Computed values

| crystal | space group | system | theory | remark | result |
|---|---|---|---|---|---|
| Cs4BeAs2 | R-3m | - | r²SCAN | - | a 6.218 Å; lattice parameter c 27.32 Å; mass per unit volume 3.760 g/cm^3; mean nearest-neighbour (NN) spacing 2.987 Å |
| RbLiZnS2 | C2/c | biaxially strained by +4.5% in the (100) plane | PBEsol | - | lowest ω_opt(Γ) (< 0 if imaginary) 39.64 cm⁻¹; direction-averaged optical dielectric constant 4.452; mean long-wavelength refractive index 2.110 |
| RbCaIrH6 | F-43m | - | r²SCAN | - | calculated minimum direct band gap 3.476 eV |
| La2MgScNi4Ga4 | C2/m | - | N12 | - | formation energy per atom -0.60 eV/atom |
| Zn3SnTe4 | I-42m | - | r²SCAN | - | electron effective mass 0.23 m0 |
| MgNi2Sb | Fm-3m | - | r²SCAN | - | average DOS within approximately ±0.2 eV of the Fermi level 0.397 states/eV per atom; ⟨vF⟩ 6.583 10⁵ m/s |
| BaCd5 | P6/mmm | keeping the BaAg5 lattice | r²SCAN | doubtful | average DOS within approximately ±0.2 eV of the Fermi level 0.357 states/eV per atom |
| ordered Ti2Mo0.5W0.5C2 | Pm | biaxially strained by -0.75% in the (001) plane | optB86b-vdW | - | calculated VBM–CBM gap 0.00 eV |
| BeZn2STeSe | C2 | - | r²SCAN | - | a 5.543 Å; unit cell dimension b 16.79 Å; lattice parameter c 5.552 Å; mass per unit volume 4.865 g/cm^3; mean nearest-neighbour (NN) spacing 2.352 Å; lattice parameter β (conventional cell) 90.42 deg |
| antifluorite dicalcium silicide | - | - | WC | - | volume per atom 29.8 Å3/atom |
| Ni5GaAs | P4/mmm | - | PBEsol | - | average DOS within approximately ±0.2 eV of the Fermi level 0.216 states/eV per atom; Hill shear modulus 85.49 GPa; polycrystalline Young's modulus (Hill) 223.8 GPa; c11 280.5 GPa; c12 139.5 GPa; c13 161.0 GPa |
| SbI3Br2Cl6 | P-1 | at 3 GPa | HSE06+D3(BJ) | without LO-TO splitting | ω_max(Γ) 390 cm⁻¹ |